Calculated properties

Hf2WTiO8 (#6), substitutional chlorine on the oxygen site (Cl_O) (site 6 of 8), 1 in every 16 substituted by r2SCAN (remark: doubtful) -> mean density of states in a window of roughly ±0.4 eV centred on EF 0.146 states/eV per atom, spin polarization near the Fermi level 94.85 %, net spin magnetic moment per cell 5 Bohr magnetons, largest local spin magnetic moment μ_spin 1.435 Bohr magnetons
PtNi2Cu3Al6 (#42), substitutional lead on the aluminum site (Pb_Al) (next to 6 Al, 2 Cu, 4 Ni and 2 Pt), 1 in every 12 substituted by PBEsol -> mean density of states in a window of roughly ±0.4 eV centred on EF 0.262 states/eV per atom
V6GeAs (#200) by PBEsol -> mean density of states in a window of roughly ±0.4 eV centred on EF 1.103 states/eV per atom, energy relative to the composition-weighted average of V3Ge and V3As in their Pm-3n forms -4.212 meV atom⁻¹
pentavanadium octasulfide (#12), substitutional niobium on the vanadium site (Nb_V) (site 3 of 3), 1 in every 10 substituted by r2SCAN -> mean density of states in a window of roughly ±0.4 eV centred on EF 0.418 states/eV per atom, spin polarization near the Fermi level 32.26 %, net spin magnetic moment per cell 14.76 Bohr magnetons, largest local spin magnetic moment μ_spin 1.636 Bohr magnetons